DFT results

| Compound | Space group | System | Functional | Result |
|---|---|---|---|---|
| tetragonal Rb2MnI4 | I4/mmm | - | HISS | theoretical energy gap 4.1 eV |
| rhombohedral Zn3Ga2Se6 | R3 | +2% uniaxial strain along [0001], other dimensions held | SG4 | total energy per atom referenced to zero strain 2.623 meV atom⁻¹; axial stress under uniaxial loading (tensile positive) 1.956 GPa |
| BaPtSn | P-6m2 | - | WC | heat of formation -0.8 eV/atom |
| 1T-VS2 | P-3m1 | +2.25% shear strain between [11-20] and [0001] | DFT (r2SCAN) | mean density of states in a window of roughly ±0.2 eV centred on EF 0.337 states/eV per atom; mean Fermi velocity ⟨vF⟩ 1.500 10⁵ m/s; DOS spin polarization near EF 69.45 %; highest spin magnetic moment among all atomic sites 1.093 μ_B |